First-principles data

Ta3NbC4 [Cmmm] by r2SCAN meta-GGA => shear modulus 228 GPa, Young's modulus 557 GPa
BiMnO(AsO4) [P-1] by r2SCAN meta-GGA => shear modulus 31 GPa, Young's modulus 80 GPa
kesterite copper zinc tin selenide [I-4] by r2SCAN meta-GGA => shear modulus 27 GPa, Young's modulus 71 GPa
Mn24GeSi7O32F16 [Cm] by r2SCAN+U => shear modulus 42 GPa, Young's modulus 113 GPa
Y4Al2N [I4/mmm] by GGA-PBEsol => shear modulus 17 GPa, Young's modulus 47 GPa
CaAgAsO4 [Pnma] by r2SCAN meta-GGA => shear modulus 25 GPa, Young's modulus 69 GPa
Sm8Pd7TlSb16 [I-4m2] by r2SCAN meta-GGA => shear modulus 30 GPa, Young's modulus 80 GPa
K8Pb3MgCl16 [C2/m] by r2SCAN+rVV10 => shear modulus 10 GPa, Young's modulus 26 GPa
Sc4GaS2 [Cmcm] by r2SCAN meta-GGA => shear modulus 49 GPa, Young's modulus 125 GPa
ScAsS [Pnma] by r2SCAN meta-GGA => shear modulus 61 GPa, Young's modulus 151 GPa
Mg4Zr3 [I4/mmm] by r2SCAN+rVV10 => shear modulus 35 GPa, Young's modulus 87 GPa
Zr2TiN3 [P-3m1] by r2SCAN meta-GGA => shear modulus 165 GPa, Young's modulus 411 GPa